DFT results

Q: What does r²SCAN give for Ga3In in P63/mmc, #194?
A: The nearest neighbours (Ga–Ga) is 2.93 Å and the nearest neighbours (In–Ga) is 3.08 Å.

Task: estimate the r2SCAN+U result for cobalt(II) orthosilicate (Co2SiO4) in Imma, #74.
Answer: nearest neighbours (Si–O) 1.63 Å and nearest neighbours (Co–O) 2.05 Å

Q: What does r2SCAN+U give for CrCaO3 in P-1, #2?
A: The nearest neighbours (Cr–O) is 1.85 Å and the nearest neighbours (Ca–O) is 2.25 Å.

Q: What does r2SCAN+U give for Np4LiO12 in P-1, #2?
A: The nearest neighbours (Np–O) is 1.86 Å and the nearest neighbours (Li–O) is 2.10 Å.

Q: What does r2SCAN+rVV10 give for Sn2ScNaF8 in P-1, #2?
A: The nearest neighbours (Sc–F) is 1.99 Å, the nearest neighbours (Sn–F) is 2.07 Å and the nearest neighbours (Na–F) is 2.17 Å.

Q: What does r2SCAN+rVV10 give for Bi3Au8Ba3 in C2/m, #12?
A: The nearest neighbours (Au–Au) is 2.76 Å, the nearest neighbours (Au–Bi) is 2.84 Å and the nearest neighbours (Ba–Au) is 3.22 Å.

Task: estimate the r2SCAN+rVV10 result for ZrCaI6 in C2/c, #15.
Answer: nearest neighbours (Zr–I) 2.87 Å and nearest neighbours (Ca–I) 3.08 Å

Task: estimate the r²SCAN result for VPaTlO5 in C2/c, #15.
Answer: nearest neighbours (V–O) 1.78 Å, nearest neighbours (Pa–O) 2.13 Å and nearest neighbours (Tl–O) 2.64 Å

Q: What does r²SCAN give for Zn3Au4Ag in P4/mmm, #123?
A: The nearest neighbours (Au–Zn) is 2.71 Å and the nearest neighbours (Ag–Au) is 2.84 Å.

Task: estimate the r2SCAN+rVV10 result for NpInLiCl6 in P-31c, #163.
Answer: nearest neighbours (Li–Cl) 2.57 Å, nearest neighbours (Np–Cl) 2.61 Å and nearest neighbours (In–Cl) 3.09 Å

Task: estimate the r²SCAN result for Al11Ga in P6/mmm, #191.
Answer: nearest neighbours (Al–Al) 2.60 Å and nearest neighbours (Ga–Ga) 2.83 Å

Q: What does r²SCAN give for Co4La11Ge6 in C2/m, #12?
A: The nearest neighbours (Co–Co) is 2.29 Å, the nearest neighbours (Co–Ge) is 2.66 Å, the nearest neighbours (La–Co) is 2.80 Å and the nearest neighbours (La–Ge) is 3.12 Å.

Q: What does r2SCAN+rVV10 give for La2AsP in R-3m, #166?
A: The nearest neighbours (La–P) is 3.04 Å and the nearest neighbours (La–As) is 3.08 Å.

Q: What does r2SCAN+rVV10 give for C28H34CuN4O6 in P-1?
A: The nearest neighbours (H–O) is 0.99 Å, the nearest neighbours (N–H) is 1.03 Å, the nearest neighbours (H–C) is 1.08 Å, the nearest neighbours (C–O) is 1.26 Å, the nearest neighbours (N–C) is 1.34 Å and the nearest neighbours (C–C) is 1.38 Å.

Task: estimate the r²SCAN result for Ca2IrAg in P4/mmm.
Answer: nearest neighbours (Ca–Ir) 2.94 Å and nearest neighbours (Ca–Ag) 3.21 Å

Task: estimate the r²SCAN result for Ni9Ti2Sb in P4/mmm, #123.
Answer: nearest neighbours (Ni–Ni) 2.51 Å, nearest neighbours (Ti–Ni) 2.52 Å and nearest neighbours (Ni–Sb) 2.56 Å

Task: estimate the r²SCAN result for V9Mn4Ru11 in Cmmm.
Answer: nearest neighbours (V–Ru) 2.49 Å and nearest neighbours (V–Mn) 2.57 Å

Q: What does r²SCAN give for RuFeMgP2 in I-4m2, #119?
A: The nearest neighbours (P–P) is 2.25 Å, the nearest neighbours (Fe–P) is 2.27 Å, the nearest neighbours (Ru–P) is 2.27 Å and the nearest neighbours (Mg–P) is 2.99 Å.

Q: What does r²SCAN give for Rh4CrMo3 in I4/mmm, #139?
A: The nearest neighbours (Cr–Rh) is 2.69 Å, the nearest neighbours (Mo–Rh) is 2.69 Å and the nearest neighbours (Mo–Mo) is 2.72 Å.

Task: estimate the r2SCAN+rVV10 result for C15H5BBr6F2N2 in C2/c, #15.
Answer: nearest neighbours (C–H) 1.08 Å, nearest neighbours (C–N) 1.34 Å, nearest neighbours (B–F) 1.38 Å, nearest neighbours (C–C) 1.39 Å and nearest neighbours (C–Br) 1.85 Å

Task: estimate the r2SCAN+rVV10 result for SnLiKBr6 in P-31c, #163.
Answer: nearest neighbours (Sn–Br) 2.63 Å, nearest neighbours (Li–Br) 2.71 Å and nearest neighbours (K–Br) 3.21 Å

Q: What does r²SCAN give for SnPtPr in Pnma, #62?
A: The nearest neighbours (Pt–Sn) is 2.73 Å and the nearest neighbours (Pr–Pt) is 3.12 Å.

Task: estimate the r2SCAN+rVV10 result for CeCI in C2/m, #12.
Answer: nearest neighbours (C–C) 1.34 Å, nearest neighbours (Ce–C) 2.41 Å and nearest neighbours (Ce–I) 3.21 Å

Q: What does r²SCAN give for Zr4AcLa3O14 in R-3m, #166?
A: The nearest neighbours (Zr–O) is 2.11 Å, the nearest neighbours (La–O) is 2.33 Å and the nearest neighbours (Ac–O) is 2.42 Å.

Task: estimate the r²SCAN result for K3ErY2O6 in C2/m.
Answer: nearest neighbours (Er–O) 2.28 Å, nearest neighbours (Y–O) 2.30 Å and nearest neighbours (K–O) 2.77 Å

Q: What does r²SCAN give for Y10RuAg3 in P63/mmc?
A: The nearest neighbours (Y–Ru) is 2.76 Å and the nearest neighbours (Y–Ag) is 3.08 Å.

Task: estimate the r²SCAN result for Ga2Pt2MgLa in P-3m1, #164.
Answer: nearest neighbours (Pt–Ga) 2.53 Å, nearest neighbours (Mg–Ga) 2.87 Å and nearest neighbours (La–Pt) 3.30 Å

Task: estimate the r²SCAN result for W2FePt in P4/mmm.
Answer: nearest neighbours (Fe–Pt) 2.67 Å and nearest neighbours (W–W) 2.67 Å

Q: What does r²SCAN give for Ni2ZrAs in P63/mmc, #194?
A: The nearest neighbours (Ni–As) is 2.42 Å and the nearest neighbours (Zr–Ni) is 2.66 Å.

Task: estimate the r²SCAN result for SmPmCe2N4 in P2/m, #10.
Answer: nearest neighbours (Ce–N) 2.51 Å, nearest neighbours (Sm–N) 2.55 Å and nearest neighbours (Pm–N) 2.56 Å

Q: What does r²SCAN give for In12Ag6Ba in R-3m, #166?
A: The nearest neighbours (Ag–In) is 2.80 Å and the nearest neighbours (Ba–In) is 3.65 Å.

Q: What does r²SCAN give for SrAm3V4O16 in P-4m2?
A: The nearest neighbours (V–O) is 1.68 Å, the nearest neighbours (Am–O) is 2.34 Å and the nearest neighbours (Sr–O) is 2.43 Å.